Calculated properties

With DFT-r2SCAN, we obtain for one additional F atom incorporated in an amorphous Cu50Ta50 matrix (in one cell, at the highest saddle of the easiest endless path, with nearby atoms Ta 2.12, Ta 2.17, Cu 2.27, Cu 2.32, Ta 2.34, Ta 2.66, Ta 2.72 Å away, without zero-point energy) (remark: not checked against measurements; for H in metallic glasses such barriers are mostly above the measured ones; a learned potential made the glass) an Ea,perm (per atom, vs. F2 gas) of -1.04 eV and an energy barrier to diffusion E_diff of 1.62 eV.
With HSE06-D3//r2SCAN+rVV10, we obtain for N2O/m-HfO2(001) (clean surface) (coverage 0.95 × 10¹⁴ cm⁻², molecular state) (remark: the surface is metastable, as it has a lower form) an adsorption energy (negative if bound) of -0.71 eV.
Calculations on Ge–O bond cleavage in Ge(OH)3-OGe(OH)3 (a cluster model of GeO2) by HF2⁻ in aqueous solution (+1 explicit H2O, [etchant] = 1 M, associative route) with PBE0-D3(BJ)/SMD//B3LYP-D4 (remark: this method missed its lab check; with so few waters the barrier may be far off) yield a maximum Gibbs energy rise from the reactants or any minimum to a later transition state at 25 °C of 27.5 kJ mol⁻¹ and a log10 of the reaction rate per bond in 1/s from the Eyring equation at 25 °C with 1 M etchant of 8.0.
With DFT-r2SCAN, we obtain for an aluminum–nitrogen defect pair (AlGe–NO) in rutile germanium oxide (charge +4, C1 symmetry, atom: the defect's Al, with 4 O as neighbours) (remark: the defect has a further local mode, which wasn't calculated; further local modes may be missing) a largest principal self-force constant with all other atoms frozen of 42.9 eV/Å², an on-site force constant along the intermediate principal axis (all other atoms fixed) of 31.1 eV/Å² and an on-site force constant along the softest direction (all other atoms fixed) of 15.2 eV/Å².
With PBEsol on r2SCAN+rVV10 geometries, we obtain for a freestanding HfO2 membrane with (111) faces and 6 cation layers, derived from the monoclinic P21/c polymorph (yttrium doping in the outermost cation plane, 2 Y in place of Hf plus 1 O vacancy per 49 Å², bare surfaces) (remark: the same calculation in r2SCAN+rVV10 missed its lab check) a segregation energy of Y dopants from mid-film sites (negative if energetically favourable) of -0.939 eV per Y.
Calculations on a Zn atom (neighbours O at 1.93, 1.96, 2.17 and 2.38 Å; H at 1.66 Å; nearest metal In at 2.65 Å; 1.66 Å from the defect) at an O vacancy with one H 3.0 Å away (charge -1; as H on metal; the missing O was bonded to 1 In, 1 Ga and 1 Zn; the metals nearest to the vacant site are Zn at 1.6 Å, In at 2.0 Å, Ga at 2.5 Å, Zn at 3.1 Å and Zn at 3.5 Å) in amorphous phase of InGaZnO4 (270 K/ps quench) with DFT-r2SCAN (remark: such values missed their lab check; a learned potential made the glass; it may ionize in a larger cell; metals trap two of the electrons, and in HSE06 such forms are almost never as stable as charge +1; includes a lasting rearrangement of the glass) yield a ⁶⁷Zn quadrupolar coupling constant C_Q of 43.6 MHz and a ηQ of 0.36.
Calculations on substitutional iridium on the aluminum site (IrAl) in aluminium nitride (spin-polarized, total moment 3 μB at charge state -1 and 2 μB at charge state -2) with DFT-HSE06 (remark: such values missed their lab check) yield a Franck–Condon energy EFC in final charge state -1, from the ground-state geometry of initial charge state -2 of 0.99 eV, a mean number of phonons emitted (Huang–Rhys factor) on relaxing in charge state -1 from the charge -2 geometry of 56, an accepting-mode phonon energy ħΩ for charge state -1, along the -1/-2 configuration coordinate of 14 meV, a Franck–Condon energy EFC in final charge state -2, from the ground-state geometry of initial charge state -1 of 0.90 eV, a mean number of phonons emitted (Huang–Rhys factor) on relaxing in charge state -2 from the charge -1 geometry of 40 and an accepting-mode phonon energy ħΩ for charge state -2, along the -1/-2 configuration coordinate of 18 meV.
With r2SCAN on HSE06 geometries, we obtain for Ag on Zn's site next to Li on Zn's site in wurtzite ZnO (P63mc) (charge -1, spin 1/2, about Cs symmetry, nucleus: Ag with 4 O at 2.02 to 2.31 Å, part of the defect and with the most spin) an integrated spin magnetization in the atom's Voronoi volume of 0.369 electrons.
Calculations on the aqueous conversion of [Ce(C2H4NO2)3(H2O)3] (tricapped trigonal prismatic, doublet, ligand bound by 3 amine N and 3 carboxyl O) to [Ce(C2H4NO2)3(H2O)2] (dodecahedral, doublet, ligand bound by 3 amine N and 3 carboxyl O) (balanced by liquid water; ligand, in any protonation state: glycinate) with r2SCAN-D4/SMD//B3LYP-D4 with no outer waters (remark: not checked against measurements; Ce's f orbital was held fixed, which can move it by several kJ/mol) yield a standard Gibbs free energy change at 25 °C of -0.9 kJ mol⁻¹.
Calculations on the gas-phase dissociation MnCp(CO)2(N2) → MnCp(CO)(N2) + CO with B2GP-PLYP-D3(BJ)//ωB97X-D3(BJ) (remark: not checked against measurements; the double hybrid and the other functionals disagree; a ground state's spin is unsure; spin-contaminated) yield a BDE at 0 K of 3.09 eV.
Calculations on an ordered monolayer of the carboxylic acid C5H10O2 (R-COOH → RCOO* + ½ H2, R = butyl) on adsorbate-free Ir(111) surface with BEEF-vdW on rev-vdW-DF2 geometries (remark: not checked against measurements; a thicker slab probably binds a little more strongly; a small difference, which magnifies errors) yield a reaction energy per additional molecule as coverage goes from 3.93 to 4.49 nm⁻² (negative if favourable) of -0.5 eV and a reaction energy per additional molecule as coverage goes from 4.49 to 5.24 nm⁻² (negative if favourable) of -0.3 eV.
With CCSD(T)//ωB97X-D3(BJ), we obtain for the reaction of WCl4I with HI to form WCl3I2 and HCl in the gas phase (remark: the same calculation in ωB97M-V missed its lab check on activation energies; strong spin-orbit coupling is left out; its basis overbinds saddles with such heavy atoms, so the barrier is probably too low) a 298 K activation enthalpy for the doublet channel measured from the separated-reactant asymptote of 11.6 kJ mol⁻¹.
Calculations on the etch step (*N)2SiF2 + HF(g) → (*N)SiF3 + *NH (HF breaking the Si-N back bond, with a neighbouring group of the surface as the proton's relay; once the site has reacted with 1 HF) on Si3N4 (amorphous, surface NH2: 4.3 nm⁻², surface NH: 4.3 nm⁻²) (at the silicon atom that originally has 1.59 and 1.60 Å Si-F bonds and 1.72 and 1.73 Å Si-N bonds, losing the 1.73 Å bond, 1.16 nm² per cell) with rev-vdW-DF2//r2SCAN+rVV10 (remark: r2SCAN+rVV10 missed its lab check on barriers; its edge-sharing tetrahedra may be unusually reactive; one patch of a glass that a learned potential made; one site of one small amorphous model; the surface is metastable, as it has a lower form) yield a reaction barrier measured from the adsorbed initial state of 1.13 eV, a transition-state energy relative to the separated reactants of 0.37 eV and an Ea (reverse) of 1.54 eV.
Calculations on an In atom (bonded to 5 O; 3.75 Å from the defect) at an O vacancy (charge 0; the missing O was bonded to 3 In; nearest metals In at 2.1 Å, In at 2.2 Å, In at 2.8 Å, In at 3.6 Å and In at 3.6 Å) in amorphous In-Ga-Zn-O (In:Ga:Zn = 10:1:1) with DFT-r2SCAN (remark: such values missed their lab check, which had only other elements; a learned potential made the glass; it may ionize in a larger cell; includes a lasting rearrangement of the glass) yield a ¹¹⁵In nuclear quadrupole coupling constant (C_Q) of -167 MHz and a ηQ of 0.60.
With DFT-r2SCAN, we obtain for substitutional yttrium on the magnesium site (YMg) in MgSe8Zn7 (F-43m, #216) (alloy with ordered site occupancies) a Bader charge on Y for defect charge state q = +1 of 1.93 e.
With rev-vdW-DF2//r2SCAN+rVV10, we obtain for the etch reaction SrF2(s) + 2 PMe3(g) → SrF2(PMe3)2(g) of bulk SrF2 (Fm-3m) (remark: only r2SCAN+rVV10 has a lab check's verdict) an overall reaction energy per removed atom of 2.84 eV.
With optB88-vdW on rev-vdW-DF2 geometries, we obtain for an ordered monolayer of the phosphonic acid C7H9O3P (R-PO(OH)2 → RPO3H* + ½ H2, R = benzyl) on adsorbate-free Ru(0001) surface (3.97 molecules per square nanometre, with 2 in the computational cell) (remark: not checked against measurements; noisy by about 0.05 eV) a work function of the bare surface of 5.33 eV.
Calculations on the reaction Ge-Ge + CH3OH → Ge-OCH3 + H-Ge of one molecule with one Ge-Ge bond in amorphous GeSe (at one 2.55 Å bond picked for a low transition state, with the attacked Ge bonded to 1 Se and 3 Ge, and the leaving Ge to 3 Se and 1 Ge at angles of 110°, 110° and 127° to the bond) with r2SCAN+rVV10 (remark: not checked against measurements; a learned potential made the glass; other bonds change too) yield an encounter complex energy relative to the infinitely separated molecule and glass of 0.57 eV.
With r2SCAN+rVV10, we obtain for the band of the Ge-N stretch of N bonded to two C and Ge (mixed with the motion of the slab's own bonds; the lower in wavenumber of 2 such; one mode per cell) at the reacting site after the step Ge-H* + Hf(NEtMe)4 → Ge-NEtMe* + HfH(NEtMe)3 on (2×1)-reconstructed Ge(100) surface with each dimer atom capped by a single H (cell covering 1.3 square nanometres) (remark: the product may have lower forms) an ω_harm of 343 cm⁻¹ and a harmonic wavenumber with deuterium substituted for hydrogen of 308 cm⁻¹.
Calculations on an O atom (bonded to 2 In and 1 Zn; 3.88 Å from the defect) at interstitial H (charge -1; as a hydroxyl; nearest metals Zn at 2.2 Å, In at 2.4 Å, In at 2.6 Å, Zn at 2.7 Å and Zn at 2.8 Å) in amorphous In-Ga-Zn-O (In:Ga:Zn = 2:1:3) with LAK on r2SCAN geometries (remark: such values missed their lab check; a learned potential made the glass; it may ionize in a larger cell; metals trap two of the electrons, and in HSE06 such forms are almost never as stable as charge +1) yield a C_Q (e²qQ/h) of ¹⁷O of 4.31 MHz.
Calculations on the C-N interstitial pair in molybdenum (Im-3m, #229) (108-atom host supercell) with PBEsol on rescaled r2SCAN geometries (remark: not checked against measurements; the interaction reaches far, so further shells and periodic images may matter; only an order of magnitude, with no vibrational entropy) yield a common logarithm of the equilibrium pair formation constant at 100 °C (pairs over the product of unbound solutes, each normalised per host atom, at infinite dilution) of 5.6 and a common logarithm of the equilibrium pair formation constant at 400 °C (pairs over the product of unbound solutes, each normalised per host atom, at infinite dilution) of 3.5.
Calculations on the band of the bend of OH bonded to Hf (mixed with the torsion of OH bonded to Si; one mode per cell) at the reacting site after the step O-HfCl2(OH)* + H2O → O-HfCl(OH)2* + HCl (earlier: HfCl4 binds at O-H and loses Cl as HCl, then H2O replaces the grafted group's Cl with OH, releasing HCl) on α-cristobalite SiO2(101) surface with 4.9 single silanol groups per nm² (cell covering 1.6 square nanometres) with DFT-PBEsol (remark: such values missed their lab check in r2SCAN+rVV10; the product may have lower forms; less sure, as it couples to atoms that were held) yield an ω_harm of 647 cm⁻¹.
With rev-vdW-DF2, we obtain for RuCl4 adsorbed on the C2H5-precovered Al-terminated RuAl(100) surface (4.7 C2H5/nm²) (1.07 nm² of surface per periodic cell) (remark: the layer rearranges into a higher form than its reference, and a lower one may exist) a net Bader charge of the adsorbate of -2.59 e, a change in work function due to adsorption of 0.64 eV and a top harmonic vibrational frequency of the adsorbed species of 350 cm⁻¹.
Calculations on a C atom (bonded to H and 2 C, and to Si of the surface) of intact adsorbed Ru(EtCp)2 on clean (010)-oriented NiSi surface (Pnma convention, b shorter than a and c) (θ = 0.44 nm⁻²) with PBEsol ΔSCF on r2SCAN+rVV10 geometries (remark: not checked against measurements; the thin slab distorts; the surface is metastable, as it has a lower form; partly dissociated, with a bond stretched by over 18%) yield an EB(C 1s) + Φ(adsorbate-free surface) − EB(C 1s of C bonded to H, 2 C and Ru in gaseous Ru(EtCp)2, heavy neighbors at 1.43, 1.43 and 2.18 Å) of -0.89 eV.